Within ωB97M-V//ωB97X-D3(BJ), the ligand redistribution SiH2I2(g) + Ga(CH3)3(g) → SiHI2CH3(g) + GaH(CH3)2(g) is found to have a κ_Eck at 100 °C for the highest-lying TS of 1, a κ_Eck at 200 °C for the highest-lying TS of 1, a κ_Eck at 300 °C for the highest-lying TS of 1 and a κ_Eck at 400 °C for the highest-lying TS of 1.
Ti substituting for Ga neighboring Li substituting for Ga in beta-Ga2O3 (space group C2/m) (charge +1, spin 1, on the Ga site with 4 O at a mean 1.84 Å and the Ga site with 6 O at a mean 2.00 Å, about C1 symmetry, nucleus: O with 3 Ga at 1.85 to 2.01 Å, 2.48 Å from the atom with the most spin) was studied in r2SCAN on HSE06 geometries (remark: in a test radical the isotropic part was over 25% off the all-electron value), where its ¹⁷O isotropic hyperfine coupling constant equals -21.2 MHz and its anisotropic ¹⁷O hyperfine coupling constant b (A∥ = a + 2b) equals -14.7 MHz.
Co substituting for Al in wurtzite AlN (charge -2, spin 1, about C1 symmetry, nucleus: N with 3 Al at 1.81 to 1.82 Å and 1 Co at 2.11 Å, 2.11 Å from the atom with the most spin) was studied in hybrid DFT (HSE06) (remark: the sign means little, as η is near 1), where its ¹⁴N quadrupole coupling constant e²qQ/h equals -0.36 MHz and its asymmetry parameter of the electric-field-gradient (EFG) tensor equals 0.94.
The reaction Al-O + H2O → Al-OH + H-O of one molecule with one Al-O bond in a-LaAlO3 (at one 1.73 Å bond picked as typical, with the attacked Al bonded to 4 O, and the leaving O to 2 Al and 2 La at angles of 84°, 118° and 131° to the bond, at the transition state) was studied in r2SCAN+rVV10 (remark: a learned potential made the glass; other bonds change too; the attacked bond doesn't fully break), where its attacked-Al Bader charge equals 2.49 e, its q_Bader(leaving O) equals -1.44 e, its q_Bader(O of the molecule) equals -1.41 e and its transferred-H Bader charge equals 0.57 e.
An ordered monolayer of the silanetriol C7H10O3Si (O-H* + R-Si(OH)3 → O-Si(OH)2R* + H2O, R = benzyl) on 4H-SiC(0001), with one OH on each top Si atom (4.07 molecules/nm², 2 per cell) was studied in r2SCAN+rVV10 on rev-vdW-DF2 geometries (remark: not checked against measurements; on the hexagonally stacked one of this polytype's two terraces; the silanes aren't cross-linked), where its ΔE_rxn per molecule (vs uncoated surface + gas, negative if favourable) equals -0.74 eV.
Within LAK on r2SCAN geometries, an In atom (bonded to 5 O; 3.59 Å from the defect) at interstitial H (charge +1; as a hydroxyl; nearest metals Zn at 2.4 Å, Ga at 2.5 Å, Zn at 2.5 Å, In at 2.9 Å and In at 3.1 Å) in amorphous In-Ga-Zn oxide (In:Ga:Zn = 3:2:1) (remark: such values missed their lab check, which had only other elements; a learned potential made the glass) is found to have a ¹¹⁵In nuclear quadrupole coupling constant (C_Q) of 280 MHz.
Within HSE06-D3(BJ)//r2SCAN+rVV10, the etch step (*Si)(*SiH)2SiH → the surface without it + SiH2(g) (SiH2 leaving, with its neighbour's H) on H-Si(110) surface with each top Si atom singly terminated (1.25 nm² slab model) (remark: a structure isn't fully relaxed; its k-points omit Γ, so the gap may be too wide; the saddle covers only part of the step) is found to have a computed E_gap (thin slab, incl. surface states, TS) of 1.07 eV.
An interstitial H atom neighboring Sc substituting for Hf in baddeleyite-type HfO2 (charge -1, spin 1/2, about C1 symmetry, nucleus: Sc with 7 O at 2.10 to 2.23 Å and 1 H at 2.38 Å, part of the defect, 4.14 Å from the atom with the most spin) was studied in r2SCAN on HSE06 geometries (remark: not checked against measurements; this charge is never the stable one), where its CQ(⁴⁵Sc) equals 5.66 MHz.
An ordered monolayer of the thiol C8H18S (R-SH → RS* + ½ H2, R = octyl) on clean Ru(10-10) (3.49 molecules/nm², 2 per cell) was studied in optB88-vdW on rev-vdW-DF2 geometries (remark: not checked against measurements; noisy by about 0.05 eV), where its φ (uncoated substrate) equals 5.04 eV.
Within r2SCAN+rVV10, polar orthorhombic HfO2 with Ti substituting for 12.5% of the cations (film orientation (111), -2% biaxial strain, single quasi-random Hf28Ti4O64 supercell, lowest unconstrained path located for switching 32 formula units) is found to have a V/N_cation at the transition state of 31.81 Å³ and a computed Eg (at the transition state) of 3.41 eV.
Within r2SCAN on r2SCAN+rVV10 geometries, a nitrogen vacancy point defect sitting on the 180° wall between polar domains, wall plane (11-20), in GaN with the wurtzite (B4) structure (wall: armchair IDB, defect charge: +1, wall area per defect: 114 Å²) (remark: not checked against measurements; uncorrected for its images' field, which can attract the wall) is found to have an energy of attraction between the defect and the domain wall (negative if they repel) of 0.298 eV and an abs(ΔE) between the two domains of 0.000 eV.
the second transition state for In–N bond cleavage by aqueous F⁻ in the InN cluster model In(NH2)2(NH3)-NHIn(NH2)2(NH3) (3 further explicit waters, etchant at 1 mol/L, a path on which the metal first binds the new group; at this point: In-N breaks) was studied in B3LYP-D4/C-PCM, where its distance between the central In and the leaving N equals 2.952 Å and its imaginary-mode frequency νi (magnitude) equals 132 cm^-1.
the aqueous cleavage of the Si-N bond of Si(CH3)(NH2)2-NHSiH3 (a cluster model of SiCN) by HO2⁻ (keeping its O-O bond) (3 further explicit waters, etchant at 1 mol/L, an alternative to the lowest path found, associative path) was studied in PBE0-D3(BJ)/SMD//B3LYP-D4 (remark: this method missed its lab check; ωB97M-V's Si-N barriers are far below those from measured etch rates), where its Gibbs free energy barrier at 25 °C (largest rise from the reactants or any preceding minimum) equals 58.4 kJ/mol.
Within DFT (r2SCAN), an In atom (bonded to 5 O; 3.77 Å from the defect) at an O vacancy with one H 3.8 Å away (charge -1; as H on metal; the missing O was bonded to 3 Ga; the metals nearest to the vacant site are Ga at 1.4 Å, In at 2.1 Å, Zn at 2.4 Å, Ga at 3.3 Å and Ga at 3.4 Å) in non-crystalline In–Ga–Zn oxide with [In]:[Ga]:[Zn] = 1:3:2 (remark: not checked against measurements; a learned potential made the glass; metals trap two of the electrons, and in HSE06 such forms are almost never as stable as charge +1; without the cell's charged background, about 0.2 eV higher per unit of positive charge; with the core hole its sign may differ) is found to have a ΔEB(In 1s, initial state) with respect to the pristine-film In average of 0.15 eV and a defect-induced initial-state shift in the In 1s binding energy of the same atom of -0.14 eV.
An Al atom (bonded to 4 O at 1.74 to 1.85 Å; 3.3 Å from the defect's centre; 4.8 Å into the amorphous Al2O3 from the interface at the Ga face (0001) of Al0.25Ga0.75N) at interstitial H (charge +1; 4.9 Å into the amorphous Al2O3 from the interface at the N face (000-1) of Al0.25Ga0.75N) in a stack of Al2O3 on (0001)-oriented Al0.25Ga0.75N was studied in HSE06 ΔSCF (remark: atoms' shifts narrowly missed their lab check; one small model of the interface; the glass has partly ordered; the frozen core made Al's shifts 12% off in test molecules), where its ΔBE (Al 2p, same atom, with defect minus without) equals 0.39 eV.
H transfer to the surface (SiH3CH3* → SiH2CH3* + H*) on the Si-terminated (112) slab of tetragonal WSi2 with a preadsorbed F layer of 16.9 atoms nm⁻² (lateral cell area: 1.24 nm²) was studied in r2SCAN+rVV10//rev-vdW-DF2 (remark: the same calculation in rev-vdW-DF2 missed its lab check on clean surfaces' barriers; the layer has a lower arrangement that the search missed; the surface itself rearranges; counts from the reactant's rearranged layer; the top may be too high, as its layer is in a higher form than the reactant's; may include a further rebuilding of the surface), where its TS energy vs. gas-phase reactant equals 1.38 eV.
the surface reaction N2O_ads → NO_ads + N_ads on Rh(111) with 3.0 × 10¹⁴ cm⁻² of preadsorbed CH2CHCH2 (lateral cell area: 1.01 nm²) was studied in r2SCAN+rVV10//rev-vdW-DF2 (remark: the same calculation in rev-vdW-DF2 missed its lab check on clean surfaces' barriers; the slab's lower magnetic state isn't used), where its transition-state energy relative to the adsorbed reactant equals 0.19 eV, its activation energy of the reverse reaction from the separately adsorbed products equals 2.13 eV, its TS energy vs. gas-phase reactant equals -0.75 eV and its change in apparent activation energy relative to the clean surface, both measured from the gas phase equals -0.12 eV.
Within DFT (r2SCAN), Ru substitution for Ni at the (111) TB in MnP-type NiSi (Ni substitutional site, 1.3 Å off the boundary plane, 1 solute/1.14 nm²) (remark: not checked against measurements) is found to have an energy of the segregated solute minus that of the solute on a substitutional site in bulk NiSi of 0.27 eV.
Within DFT (PBEsol), (Lu, H) co-doped rutile TiO2 (1 Ti-site Lu and 1 interstitial H in 16 f.u.) (lowest-energy configuration found, zero stress, space group P1) (remark: not checked against measurements; the rutile cell can't hold a distortion that may lower it) is found to have a lowest optical phonon frequency at q = 0 (49-atom cell, no non-analytic correction) of 49 cm^-1 and a highest Γ-point optical phonon frequency (49-atom cell, without LO-TO splitting) of 3260 cm^-1.
the first transition state in the aqueous cleavage of the Si-N bond of Si(NHSiH3)2(OH)-NHSiH3 (a cluster model of silicon nitride) by acetic acid (3 further explicit waters, etchant at 1 mol/L, associative path; at this point: Si-O forms) was studied in B3LYP-D4/C-PCM, where its distance between the central Si and the leaving N equals 1.867 Å, its imaginary-mode frequency νi (magnitude) equals 65 cm^-1, its Si···O distance for the bond being formed equals 2.677 Å and its bond angle between the attacking and departing groups equals 177 °.
Within B3LYP-D4/C-PCM with 12 explicit outer waters, [RuO2(C3H3O4)(OH)(H2O)] in aqueous solution (trigonal bipyramidal, triplet, ligand bound by 1 carboxyl O, protonated at carboxyl O; ligand, in any protonation state: malonate) is found to have a dav(Ru–O_carboxyl) of 2.023 Å, an average Ru–O(oxo) bond length of 1.716 Å, a mean Ru–OH bond distance of 1.837 Å, a mean Ru–O(water) bond distance of 2.075 Å, a number of solute–H···OH₂ hydrogen bonds to the outer waters of 3 and a number of HOH···solute hydrogen bonds from the outer waters of 4.
the reaction Ta(CH3)(NH3)Cl2* → Ta(CH3)Cl2* + NH3* on N-terminated ε-TaN(10-11) was studied in harmonic transition-state theory on rev-vdW-DF2 (remark: this method missed its lab check on barriers; no saddle was found on the path), where its base-10 logarithm of the forward reaction rate constant in s⁻¹ at 200 °C equals 7.8, its base-10 logarithm of the forward reaction rate constant in s⁻¹ at 300 °C equals 8.9, its base-10 logarithm of the forward reaction rate constant in s⁻¹ at 400 °C equals 9.6 and its log10 of the reverse rate constant in s⁻¹ at 300 °C, per site at unit coverages equals 3.0.
Nb_4 cluster on graphene (putative global minimum, unreacted with the surface) was studied in rev-vdW-DF2 (remark: the same calculation in r2SCAN+rVV10 missed its lab check), where its energy gain per atom on clustering of isolated adatoms (positive if clustering is favourable) equals 2.78 eV, its single-atom removal energy, referenced to an isolated adatom on the surface equals 3.49 eV, its ΔE per atom relative to bulk metal equals 2.90 eV and its E_frag (2 + 2 atoms, fragments adsorbed) equals 4.74 eV.
layered hexagonal (held flat) AlN with B on 12.5% of the cation sites and Gd on 12.5% of the cation sites (stress-free, one quasi-random Al36B6Gd6N48 cell) was studied in r2SCAN+rVV10, where its effective coordination number of aluminum equals 4.2, its average first-shell bond length of Al equals 1.937 Å, its effective coordination number of gadolinium equals 4.5, its average first-shell bond length of Gd equals 2.255 Å, its effective coordination number of boron equals 2.7 and its average first-shell bond length of B equals 1.483 Å.
Within rev-vdW-DF2//r2SCAN+rVV10, the etch step (*N)3Si(NH2) + HCl(g) → (*N)3SiCl + NH3(g) (HCl replacing NH2) on amorphous Si3N4 surface terminated with 4.3 NH2 and 4.3 NH per nm² (at the Si atom initially coordinated to four N atoms at 1.72, 1.75, 1.77 and 1.77 Å, breaking the 1.72 Å bond, 1.16 nm² supercell) (remark: r2SCAN+rVV10 missed its lab check on barriers; a higher saddle may lie on the way; its edge-sharing tetrahedra may be unusually reactive; one patch of a glass that a learned potential made; one site of one small amorphous model; the saddle covers only a later part of the step; the surface is metastable, as it has a lower form) is found to have an energy barrier from the adsorbed reactants to the transition state of 1.68 eV and a ΔE‡ measured from the separated reactants of 0.38 eV.
Within DFT (PBEsol), the band of the twist of CH2 bonded to C and three Mo (mixed with the antisymmetric deformation of CH3 bonded to C; rock of CH3 bonded to C; one mode per cell) at the reacting site after the step ZnEt2 → ZnEt* + Et* on clean Mo(110) (A_cell = 1.1 nm²) (remark: not checked against measurements; the product may have lower forms) is found to have an infrared band strength per cell for out-of-plane polarisation of 0.0 km/mol.
Within PBEsol ΔSCF on HSE06 geometries, an O atom (bonded to 3 Al at 1.79 to 1.96 Å; 4.8 Å from the defect's centre; 4.0 Å into the amorphous Al2O3 from the interface at the C face (000-1) of 4H-SiC) at an O vacancy (charge -2; 1.8 Å into the amorphous Al2O3 from the interface at the C face (000-1) of 4H-SiC) in a stack of Al2O3 on 4H-SiC(0001) (remark: atoms' shifts narrowly missed their lab check; one small model of the interface) is found to have a ΔBE (O 1s, same atom, with defect minus without) of -0.49 eV, an initial-state contribution to the O 1s core-level shift relative to the same atom without the defect of -0.51 eV and a final-state (screening) contribution to the O 1s binding energy shift relative to the same atom in the defect-free structure of 0.02 eV.
the reaction Cu(hfac)(vtms)* → Cu(hfac)* + vtms* on Al-terminated θ-CuAl2(001) precovered with 13.7 H per nm² (1.83 nm² cell, hfac: hexafluoroacetylacetonate, vtms: vinyltrimethylsilane, SiC5H12) was studied in r2SCAN+rVV10//rev-vdW-DF2 (remark: the same calculation in rev-vdW-DF2 missed its lab check on clean surfaces' barriers; the barrier may be far too high, as the path may not begin at the reactant's lowest pose; the saddle has no imaginary mode on a rigid slab; the surface itself rearranges; the layer rearranges into a higher form than its reference, and a lower one may exist; may include a further rebuilding of the surface; it binds differently on the clean surface; the clean surface's value is doubtful; further bonds break past the saddle), where its change in apparent activation energy relative to the clean surface, both measured from the gas phase equals 1.03 eV.
a normally bonded Si-Si pair near the interface between SiO2 and the (001) face of Si0.75Ge0.25 constrained to the Si in-plane lattice parameter (1.5 Å into the Si0.75Ge0.25 from interface 1, total charge +1, reaction: Si-H-Si → Si-Si + H on a nearby anion) was studied in r2SCAN + harmonic transition-state theory (remark: one path at one site in one model; only H's modes are counted; no tunnelling; not checked against measurements), where its KIE (kH/kD) of the forward reaction at 125 °C equals 2.2, its KIE (kH/kD) of the forward reaction at 400 °C equals 1.7, its reverse H/D kinetic isotope effect at 125 °C equals 4.5 and its reverse H/D kinetic isotope effect at 400 °C equals 2.6.
Within r2SCAN+rVV10, an O atom (bonded to H and O) of intact adsorbed H2O2 on clean InP(110) surface (θ = 0.68 nm⁻²) (remark: at best metastable, as a reacted form is lower) is found to have an internuclear distance of the oxygen-hydrogen bond of 0.99 Å, an O-O bond distance of 1.44 Å and a Δz above the uppermost heavy atom of the adsorbate-free surface of 1.9 Å.
Pt on Ir's site in IrO2 (space group P42/mnm) (rich limits set by the pure elements or spontaneous vacancies, ignoring other compounds) was studied in PBEsol on r2SCAN geometries (remark: not checked against measurements), where its Pt impurity formation energy in the Ir-rich limit, referenced to bulk Pt equals 1.07 eV and its Pt impurity formation energy in the O-rich limit, referenced to bulk Pt equals -1.59 eV.
Within DFT (r2SCAN), a free-standing 0.69 nm thick (100) film of NbAs (space group I41md) (4 atomic layers, with 2.4 O atoms/nm² adsorbed in an ordered layer on the top face) (remark: a slightly lower magnetic state may exist) is found to have a density of states at the Fermi energy per conductor atom of 0.644 states/(eV atom).